{"compound": "Rh-Pt compound Rh2Pt", "space_group": "Immm", "method": "r2SCAN", "plasma energy [eV]": 8.55, "rms band velocity at the Fermi level [×10⁵ m/s]": 5.13, "ρλ [×10⁻¹⁶ Ω m²]": 3.68, "smallest intraband plasma frequency [eV]": 8.34, "largest principal plasma frequency [eV]": 8.77, "product of resistivity and electron mean free path along the most favourable axis [×10⁻¹⁶ Ω m²]": 3.45}
{"compound": "La5YP6", "space_group": "C2/m", "method": "r²SCAN+rVV10", "plasma energy [eV]": 0.43, "rms band velocity at the Fermi level [×10⁵ m/s]": 2.94, "ρλ [×10⁻¹⁶ Ω m²]": 853, "smallest intraband plasma frequency [eV]": 0.43, "largest principal plasma frequency [eV]": 0.44, "product of resistivity and electron mean free path along the most favourable axis [×10⁻¹⁶ Ω m²]": 839}
{"compound": "silver copper indium selenide (Ag2CuInSe4)", "space_group": "I-42m", "method": "r2SCAN", "plasma energy [eV]": 2.19, "rms band velocity at the Fermi level [×10⁵ m/s]": 2.76, "ρλ [×10⁻¹⁶ Ω m²]": 31.8, "smallest intraband plasma frequency [eV]": 0.80, "largest principal plasma frequency [eV]": 2.63, "product of resistivity and electron mean free path along the most favourable axis [×10⁻¹⁶ Ω m²]": 22.4}
{"compound": "V-Rh-Pd-Pt compound V2RhPd2Pt", "space_group": "Pmc2_1", "method": "r2SCAN", "plasma energy [eV]": 2.00, "rms band velocity at the Fermi level [×10⁵ m/s]": 1.69, "ρλ [×10⁻¹⁶ Ω m²]": 22.9, "smallest intraband plasma frequency [eV]": 1.42, "largest principal plasma frequency [eV]": 2.60, "product of resistivity and electron mean free path along the most favourable axis [×10⁻¹⁶ Ω m²]": 14.3}
{"compound": "Am-Hg-Cd compound AmHg2Cd", "space_group": "Fm-3m", "method": "r2SCAN", "plasma energy [eV]": 3.51, "rms band velocity at the Fermi level [×10⁵ m/s]": 4.99, "ρλ [×10⁻¹⁶ Ω m²]": 21.5}
{"compound": "palladium gold telluride (Pd2AuTe3)", "space_group": "P-3m1", "method": "r2SCAN", "plasma energy [eV]": 3.05, "rms band velocity at the Fermi level [×10⁵ m/s]": 4.62, "ρλ [×10⁻¹⁶ Ω m²]": 27.1, "smallest intraband plasma frequency [eV]": 2.51, "largest principal plasma frequency [eV]": 3.29, "product of resistivity and electron mean free path along the most favourable axis [×10⁻¹⁶ Ω m²]": 23.8}
{"compound": "strontium nickel rhodium oxide (Sr4NiRh3O12)", "space_group": "Im-3m", "method": "r²SCAN+U", "plasma energy [eV]": 2.52, "rms band velocity at the Fermi level [×10⁵ m/s]": 3.29, "ρλ [×10⁻¹⁶ Ω m²]": 32.3, "spin polarization of the current [%]": 45}
{"compound": "Ni-Pt compound NiPt", "space_group": "I4_1/amd", "method": "r2SCAN", "plasma energy [eV]": 5.67, "rms band velocity at the Fermi level [×10⁵ m/s]": 3.93, "ρλ [×10⁻¹⁶ Ω m²]": 7.41, "smallest intraband plasma frequency [eV]": 5.62, "largest principal plasma frequency [eV]": 5.70, "product of resistivity and electron mean free path along the most favourable axis [×10⁻¹⁶ Ω m²]": 7.06}
{"compound": "La-Ti-Pd-Sn compound La2TiPd3Sn4", "space_group": "P-4m2", "method": "r2SCAN", "plasma energy [eV]": 2.86, "rms band velocity at the Fermi level [×10⁵ m/s]": 4.28, "ρλ [×10⁻¹⁶ Ω m²]": 28.3, "smallest intraband plasma frequency [eV]": 1.38, "largest principal plasma frequency [eV]": 3.36, "product of resistivity and electron mean free path along the most favourable axis [×10⁻¹⁶ Ω m²]": 21.4}
{"compound": "ordered Zr0.5Ti1.5Cu", "space_group": "P4mm", "method": "r2SCAN", "plasma energy [eV]": 2.99, "rms band velocity at the Fermi level [×10⁵ m/s]": 3.34, "ρλ [×10⁻¹⁶ Ω m²]": 19.6, "smallest intraband plasma frequency [eV]": 2.22, "largest principal plasma frequency [eV]": 3.32, "product of resistivity and electron mean free path along the most favourable axis [×10⁻¹⁶ Ω m²]": 16.1}
{"compound": "Li2PdCl5", "space_group": "Cmcm", "method": "r²SCAN+rVV10", "plasma energy [eV]": 2.53, "rms band velocity at the Fermi level [×10⁵ m/s]": 8.57, "ρλ [×10⁻¹⁶ Ω m²]": 65.8, "smallest intraband plasma frequency [eV]": 0.13, "largest principal plasma frequency [eV]": 4.36, "product of resistivity and electron mean free path along the most favourable axis [×10⁻¹⁶ Ω m²]": 22.1}
{"compound": "La-Pt-Sn compound La2PtSn2", "space_group": "C2/m", "method": "r2SCAN", "plasma energy [eV]": 2.14, "rms band velocity at the Fermi level [×10⁵ m/s]": 2.67, "ρλ [×10⁻¹⁶ Ω m²]": 33.0, "smallest intraband plasma frequency [eV]": 1.72, "largest principal plasma frequency [eV]": 2.39, "product of resistivity and electron mean free path along the most favourable axis [×10⁻¹⁶ Ω m²]": 28.8}
{"compound": "Sr-Zn-Al compound SrZnAl2", "space_group": "Cmcm", "method": "r2SCAN", "plasma energy [eV]": 4.15, "rms band velocity at the Fermi level [×10⁵ m/s]": 6.98, "ρλ [×10⁻¹⁶ Ω m²]": 20.9, "smallest intraband plasma frequency [eV]": 4.07, "largest principal plasma frequency [eV]": 4.22, "product of resistivity and electron mean free path along the most favourable axis [×10⁻¹⁶ Ω m²]": 19.2}
{"compound": "iron nickel gallium nitride (Fe6NiGaN2)", "space_group": "Fm-3m", "method": "r2SCAN", "plasma energy [eV]": 3.11, "rms band velocity at the Fermi level [×10⁵ m/s]": 2.07, "ρλ [×10⁻¹⁶ Ω m²]": 14.2, "spin polarization of the current [%]": 34}
{"compound": "U-Np-Ni-Os compound UNpNiOs", "space_group": "F-43m", "method": "r2SCAN", "plasma energy [eV]": 1.50, "rms band velocity at the Fermi level [×10⁵ m/s]": 1.46, "ρλ [×10⁻¹⁶ Ω m²]": 33.8}
{"compound": "magnesium antimonide (Mg2Sb)", "space_group": "C2/m", "method": "r2SCAN", "plasma energy [eV]": 5.24, "rms band velocity at the Fermi level [×10⁵ m/s]": 8.99, "ρλ [×10⁻¹⁶ Ω m²]": 17.0, "smallest intraband plasma frequency [eV]": 3.61, "largest principal plasma frequency [eV]": 6.10, "product of resistivity and electron mean free path along the most favourable axis [×10⁻¹⁶ Ω m²]": 13.0}
{"compound": "AgZrSnS4", "space_group": "Imma", "method": "r2SCAN", "plasma energy [eV]": 2.41, "rms band velocity at the Fermi level [×10⁵ m/s]": 4.00, "ρλ [×10⁻¹⁶ Ω m²]": 38.3, "smallest intraband plasma frequency [eV]": 1.75, "largest principal plasma frequency [eV]": 3.07, "product of resistivity and electron mean free path along the most favourable axis [×10⁻¹⁶ Ω m²]": 27.6}
{"compound": "Ba-Sc-Mg-Bi compound Ba2ScMg2Bi4", "space_group": "C2/m", "method": "r²SCAN+rVV10", "plasma energy [eV]": 2.30, "rms band velocity at the Fermi level [×10⁵ m/s]": 6.53, "ρλ [×10⁻¹⁶ Ω m²]": 65.5, "smallest intraband plasma frequency [eV]": 0.84, "largest principal plasma frequency [eV]": 3.75, "product of resistivity and electron mean free path along the most favourable axis [×10⁻¹⁶ Ω m²]": 26.4}
{"compound": "yttrium manganese iron boride (YMnFeB2)", "space_group": "I-4m2", "method": "r2SCAN", "plasma energy [eV]": 3.20, "rms band velocity at the Fermi level [×10⁵ m/s]": 3.35, "ρλ [×10⁻¹⁶ Ω m²]": 17.1, "smallest intraband plasma frequency [eV]": 1.81, "largest principal plasma frequency [eV]": 3.71, "product of resistivity and electron mean free path along the most favourable axis [×10⁻¹⁶ Ω m²]": 13.1}
{"compound": "ordered VW0.5Mo2.5", "space_group": "I4/mmm", "method": "r2SCAN", "plasma energy [eV]": 6.70, "rms band velocity at the Fermi level [×10⁵ m/s]": 7.72, "ρλ [×10⁻¹⁶ Ω m²]": 9.19, "smallest intraband plasma frequency [eV]": 6.69, "largest principal plasma frequency [eV]": 6.72, "product of resistivity and electron mean free path along the most favourable axis [×10⁻¹⁶ Ω m²]": 9.16}
{"compound": "Hf-Rh-Ir compound Hf2Rh5Ir", "space_group": "Pbam", "method": "r2SCAN", "plasma energy [eV]": 5.15, "rms band velocity at the Fermi level [×10⁵ m/s]": 4.51, "ρλ [×10⁻¹⁶ Ω m²]": 9.14, "smallest intraband plasma frequency [eV]": 4.91, "largest principal plasma frequency [eV]": 5.50, "product of resistivity and electron mean free path along the most favourable axis [×10⁻¹⁶ Ω m²]": 8.19}
{"compound": "silver tantalum sulfide (AgTaS2)", "space_group": "P6_3/mmc", "method": "r2SCAN", "plasma energy [eV]": 1.59, "rms band velocity at the Fermi level [×10⁵ m/s]": 3.67, "ρλ [×10⁻¹⁶ Ω m²]": 73.6, "smallest intraband plasma frequency [eV]": 1.44, "largest principal plasma frequency [eV]": 1.66, "product of resistivity and electron mean free path along the most favourable axis [×10⁻¹⁶ Ω m²]": 63.6}
{"compound": "Ti4AlCN2", "space_group": "P6_3/mmc", "method": "r2SCAN", "plasma energy [eV]": 2.09, "rms band velocity at the Fermi level [×10⁵ m/s]": 2.13, "ρλ [×10⁻¹⁶ Ω m²]": 25.8, "smallest intraband plasma frequency [eV]": 1.73, "largest principal plasma frequency [eV]": 2.26, "product of resistivity and electron mean free path along the most favourable axis [×10⁻¹⁶ Ω m²]": 22.3}
{"compound": "La-Ni-Zn compound La3Ni6Zn5", "space_group": "Immm", "method": "r2SCAN", "plasma energy [eV]": 3.11, "rms band velocity at the Fermi level [×10⁵ m/s]": 3.24, "ρλ [×10⁻¹⁶ Ω m²]": 17.6, "smallest intraband plasma frequency [eV]": 2.37, "largest principal plasma frequency [eV]": 4.00, "product of resistivity and electron mean free path along the most favourable axis [×10⁻¹⁶ Ω m²]": 10.7}
{"compound": "Sc-Mg-Pd-Ga compound ScMgPd4Ga2", "space_group": "R-3m", "method": "r2SCAN", "plasma energy [eV]": 5.29, "rms band velocity at the Fermi level [×10⁵ m/s]": 7.12, "ρλ [×10⁻¹⁶ Ω m²]": 13.0, "smallest intraband plasma frequency [eV]": 4.60, "largest principal plasma frequency [eV]": 5.61, "product of resistivity and electron mean free path along the most favourable axis [×10⁻¹⁶ Ω m²]": 11.7}
{"compound": "KNiOs2O8", "space_group": "C2/m", "method": "r²SCAN+U", "plasma energy [eV]": 0.49, "rms band velocity at the Fermi level [×10⁵ m/s]": 1.17, "ρλ [×10⁻¹⁶ Ω m²]": 274, "smallest intraband plasma frequency [eV]": 0.04, "largest principal plasma frequency [eV]": 0.81, "product of resistivity and electron mean free path along the most favourable axis [×10⁻¹⁶ Ω m²]": 109}
{"compound": "Ca-Mg-Pd-Ag compound CaMgPdAg", "space_group": "F-43m", "method": "r2SCAN", "plasma energy [eV]": 6.61, "rms band velocity at the Fermi level [×10⁵ m/s]": 9.46, "ρλ [×10⁻¹⁶ Ω m²]": 10.8}
{"compound": "ThNiCd", "space_group": "Cmcm", "method": "r2SCAN", "plasma energy [eV]": 4.06, "rms band velocity at the Fermi level [×10⁵ m/s]": 5.20, "ρλ [×10⁻¹⁶ Ω m²]": 16.4, "smallest intraband plasma frequency [eV]": 2.61, "largest principal plasma frequency [eV]": 4.71, "product of resistivity and electron mean free path along the most favourable axis [×10⁻¹⁶ Ω m²]": 12.4}
{"compound": "Pd5Cu2Sn", "space_group": "I4/mmm", "method": "r2SCAN", "plasma energy [eV]": 3.88, "rms band velocity at the Fermi level [×10⁵ m/s]": 4.61, "ρλ [×10⁻¹⁶ Ω m²]": 16.2}
{"compound": "Sr-Pt compound Sr5Pt2", "space_group": "C2/c", "method": "r2SCAN", "plasma energy [eV]": 2.06, "rms band velocity at the Fermi level [×10⁵ m/s]": 3.23, "ρλ [×10⁻¹⁶ Ω m²]": 39.8, "smallest intraband plasma frequency [eV]": 1.72, "largest principal plasma frequency [eV]": 2.26, "product of resistivity and electron mean free path along the most favourable axis [×10⁻¹⁶ Ω m²]": 33.9}
{"compound": "scandium cobalt iridium silicide (ScCoIrSi2)", "space_group": "I-4m2", "method": "r2SCAN", "plasma energy [eV]": 4.28, "rms band velocity at the Fermi level [×10⁵ m/s]": 4.76, "ρλ [×10⁻¹⁶ Ω m²]": 14.8, "smallest intraband plasma frequency [eV]": 3.70, "largest principal plasma frequency [eV]": 5.25, "product of resistivity and electron mean free path along the most favourable axis [×10⁻¹⁶ Ω m²]": 10.7}
{"compound": "Ba-Zn-Ga compound BaZn2Ga2", "space_group": "I4/mmm", "method": "r2SCAN", "plasma energy [eV]": 5.72, "rms band velocity at the Fermi level [×10⁵ m/s]": 8.03, "ρλ [×10⁻¹⁶ Ω m²]": 12.6, "smallest intraband plasma frequency [eV]": 4.55, "largest principal plasma frequency [eV]": 6.22, "product of resistivity and electron mean free path along the most favourable axis [×10⁻¹⁶ Ω m²]": 10.7}